tetragonal Mn$_{6}$CrVNb$_{4}$ in I4/mmm, no. 139 was studied in DFT (PBEsol), where its average DOS within approximately ±0.4 eV of the Fermi level equals 0.900 states/eV per atom, its Voigt–Reuss–Hill shear modulus equals 92.00 GPa, its VRH Young's modulus equals 245.6 GPa, its frequency of the highest optical mode at Γ in the computed cell equals 313.3 cm^-1, its Nb$_{2}$VMn$_{3}$–Nb$_{2}$CrMn$_{3}$ mixing energy (P4/mmm endmembers as reference) equals -1.679 meV atom⁻¹ and its ν$_{VRH}$ equals 0.335.
Within WC, TaNb3V4Al4 in Pmm2 (+0.5% biaxial strain in the (001) plane) is found to have an average DOS within approximately ±0.4 eV of the Fermi level of 0.898 states/eV per atom.
Within DFT (PBEsol), hexagonal Sn$_{4}$GaZnCo$_{6}$ in P6/mmm, no. 191 (in the unit cell of Co$_{6}$ZnGaGe$_{4}$) is found to have an average DOS within approximately ±0.4 eV of the Fermi level of 0.846 states/eV per atom, a spin polarisation near the Fermi level of -9.53 % and a maximum local spin moment of 0.402 μB.
cubic perovskite NbBaO$_{3}$ was studied in DFT (PBEsol), where its average DOS within approximately ±0.4 eV of the Fermi level equals 0.248 states/eV per atom.
Within r2SCAN-L, cubic Pb$_{3}$SnRh$_{2}$ in Pn$\bar{3}$m, no. 224 (remark: doubtful) is found to have an average DOS within approximately ±0.4 eV of the Fermi level of 0.547 states/eV per atom and a RhSn$_{2}$–RhPb$_{2}$ mixing energy (Fm$\bar{3}$m endmembers as reference) of 20.97 meV atom⁻¹.
Nb8Ni3Ru in C2/m was studied in r2SCAN+rVV10, where its average DOS within approximately ±0.4 eV of the Fermi level equals 0.946 states/eV per atom.
cubic Nb$_{2}$SrBaO$_{6}$ in Fm$\bar{3}$m, no. 225 was studied in DFT (r2SCAN), where its average DOS within approximately ±0.4 eV of the Fermi level equals 0.250 states/eV per atom and its frequency of the highest optical mode at Γ in the computed cell equals 716.9 cm^-1.
Within DFT (PBEsol), orthorhombic Zr$_{8}$SeS$_{3}$ in Imm2, no. 44 is found to have an average DOS within approximately ±0.4 eV of the Fermi level of 0.607 states/eV per atom, a Voigt–Reuss–Hill shear modulus of 61.80 GPa, a VRH Young's modulus of 159.2 GPa, a frequency of the highest optical mode at Γ in the computed cell of 329.7 cm^-1, a Zr$_{2}$S–Zr$_{2}$Se mixing energy (P63/mmc endmembers as reference) of 6.742 meV atom⁻¹ and a ν$_{VRH}$ of 0.288.
tetragonal Zr$_{8}$SiGe$_{3}$ in P422, no. 89 was studied in DFT (PBEsol), where its average DOS within approximately ±0.4 eV of the Fermi level equals 0.570 states/eV per atom, its Voigt–Reuss–Hill shear modulus equals 88.57 GPa, its VRH Young's modulus equals 216.7 GPa, its frequency of the highest optical mode at Γ in the computed cell equals 322.4 cm^-1, its Zr$_{2}$Si–Zr$_{2}$Ge mixing energy (I4/mcm endmembers as reference) equals 1.049 meV atom⁻¹ and its ν$_{VRH}$ equals 0.223.
rhombohedral RuFeRb$_{2}$O$_{6}$ in R3m, no. 160 was studied in DFT-LDA, where its average DOS within approximately ±0.4 eV of the Fermi level equals 0.318 states/eV per atom, its spin polarisation near the Fermi level equals -10.01 % and its maximum local spin moment equals 1.063 μB.
Within DFT-LDA, Au4Al2Sn3BiSb2 in I-42m (on the lattice of Au4In2Sn3BiSb2) is found to have an average DOS within approximately ±0.4 eV of the Fermi level of 0.407 states/eV per atom.
monoclinic Ti$_{6}$Zr$_{2}$HfCN$_{2}$ in Cm, no. 8 was studied in hybrid DFT (HSE06), where its average DOS within approximately ±0.4 eV of the Fermi level equals 0.452 states/eV per atom and its Zr$_{3}$Ti$_{6}$CN$_{2}$–Hf$_{3}$Ti$_{6}$CN$_{2}$ mixing energy (C2/m endmembers as reference) equals -0.899 meV atom⁻¹.
monoclinic Pt$_{2}$Sc$_{2}$LaMg in C2/m, no. 12 was studied in PBEsol+U+SOC, where its average DOS within approximately ±0.4 eV of the Fermi level equals 0.781 states/eV per atom.
Within vdW-DF-cx, orthorhombic Zn$_{6}$Pd$_{3}$Nb$_{2}$Zr in Imm2, no. 44 is found to have an average DOS within approximately ±0.4 eV of the Fermi level of 0.403 states/eV per atom.
Within r2SCAN+D3(BJ), trigonal ZrPt$_{3}$S$_{5}$Te$_{3}$ in P3m1, no. 156 is found to have an average DOS within approximately ±0.4 eV of the Fermi level of 0.244 states/eV per atom.
Within DFT (PBEsol), monoclinic AgSc$_{2}$F$_{8}$ in C2/m, no. 12 is found to have an average DOS within approximately ±0.4 eV of the Fermi level of 0.204 states/eV per atom, a Voigt–Reuss–Hill shear modulus of 31.80 GPa, a VRH Young's modulus of 83.68 GPa, a ν$_{VRH}$ of 0.316, an aggregate compressional wave velocity V$_{P}$ of 5.315 km s⁻¹ and a transverse elastic wave velocity in the polycrystal of 2.757 km s⁻¹.
cubic WK$_{3}$S$_{4}$ in I$\bar{4}$3m, no. 217 was studied in hybrid DFT (HSE06), where its average DOS within approximately ±0.4 eV of the Fermi level equals 0.501 states/eV per atom, its elastic tensor component C$_{11}$ equals 41.01 GPa, its elastic tensor component C$_{12}$ equals 4.74 GPa and its elastic tensor component C$_{44}$ equals -2.88 GPa.
Co5NiPt3 in P31m was studied in DFT (r2SCAN), where its average DOS within approximately ±0.4 eV of the Fermi level equals 0.868 states/eV per atom, its spin polarisation near the Fermi level equals -65.36 %, its maximum local spin moment equals 2.067 μB and its Ni$_{2}$Pt–Co$_{2}$Pt mixing energy (P$\bar{3}$m1 endmembers as reference) equals -6.965 meV atom⁻¹.
Within DFT-LDA, tetragonal SnAlRu$_{2}$ in P4/mmm, no. 123 is found to have an average DOS within approximately ±0.4 eV of the Fermi level of 0.523 states/eV per atom.
Within DFT-LDA, tetragonal AlAu in P4/nmm, no. 129 is found to have an average DOS within approximately ±0.4 eV of the Fermi level of 0.274 states/eV per atom.
Within DFT-LDA, trigonal Mn$_{3}$Cd$_{3}$Se$_{4}$Te$_{2}$ in P3m1, no. 156 (in the unit cell of Mg$_{3}$Mn$_{3}$Se$_{4}$Te$_{2}$) is found to have an average DOS within approximately ±0.4 eV of the Fermi level of 0.463 states/eV per atom, a spin polarisation near the Fermi level of -69.88 % and a maximum local spin moment of 4.256 μB.
Within HSEsol, A15 AuV$_{3}$ in Pm$\bar{3}$n, no. 223 is found to have an average DOS within approximately ±0.4 eV of the Fermi level of 0.782 states/eV per atom.
Within hybrid DFT (HSE06), tetragonal TiSe in P4/mmm, no. 123 is found to have an average DOS within approximately ±0.4 eV of the Fermi level of 0.256 states/eV per atom.
tetragonal Ta$_{3}$ZrSi$_{4}$Te$_{4}$ in I4mm, no. 107 was studied in LDA (VWN), where its average DOS within approximately ±0.4 eV of the Fermi level equals 0.396 states/eV per atom.
tetragonal Mo$_{3}$Nb in P4/mmm, no. 123 was studied in hybrid DFT (HSE06), where its average DOS within approximately ±0.4 eV of the Fermi level equals 0.396 states/eV per atom and its frequency of the highest optical mode at Γ in the computed cell equals 282.9 cm^-1.
cubic Ca$_{4}$LiP$_{3}$N$_{6}$ in Im$\bar{3}$m, no. 229 was studied in DFT (PBEsol), where its average DOS within approximately ±0.4 eV of the Fermi level equals 0.414 states/eV per atom, its Voigt–Reuss–Hill shear modulus equals 38.28 GPa, its VRH Young's modulus equals 96.86 GPa, its elastic tensor component C$_{11}$ equals 121.5 GPa, its elastic tensor component C$_{12}$ equals 42.30 GPa and its elastic tensor component C$_{44}$ equals 37.43 GPa.
Within DFT (PBEsol), CoGe2 in I4/mcm is found to have an average DOS within approximately ±0.4 eV of the Fermi level of 0.455 states/eV per atom, an orientationally averaged unscreened plasma frequency of 4.866 eV, an in-plane Drude plasma frequency of 5.238 eV, an unscreened plasma frequency along c of 4.021 eV, a ρ$_{0λ}$ averaged over transport directions of 12.22 10⁻¹⁶ Ω m² and a product of resistivity and electron mean free path in the ab plane of 10.87 10⁻¹⁶ Ω m².
Hf2Ti2AsSb in I4mm was studied in optB88-vdW, where its average DOS within approximately ±0.4 eV of the Fermi level equals 0.633 states/eV per atom.
Within hybrid DFT (HSE06), cubic InTe in Fm$\bar{3}$m, no. 225 is found to have an average DOS within approximately ±0.4 eV of the Fermi level of 0.415 states/eV per atom.
tetragonal MgBaGe in P4/nmm, no. 129 was studied in r2SCAN+SOC, where its average DOS within approximately ±0.4 eV of the Fermi level equals 0.115 states/eV per atom.
Ta3AlC2 in P63/mmc (+1.5% uniaxial strain along [0001]) was studied in MS-PBEl, where its average DOS within approximately ±0.4 eV of the Fermi level equals 0.176 states/eV per atom, its strain energy per atom equals 2.869 meV atom⁻¹ and its uniaxial stress (tension positive) equals 4.777 GPa.
Within DFT-LDA, tetragonal Ir$_{3}$CuAl$_{8}$ in P422, no. 89 is found to have an average DOS within approximately ±0.4 eV of the Fermi level of 0.427 states/eV per atom, a Voigt–Reuss–Hill shear modulus of 44.37 GPa, a VRH Young's modulus of 119.7 GPa, a frequency of the highest optical mode at Γ in the computed cell of 388.9 cm^-1 and a ν$_{VRH}$ of 0.349.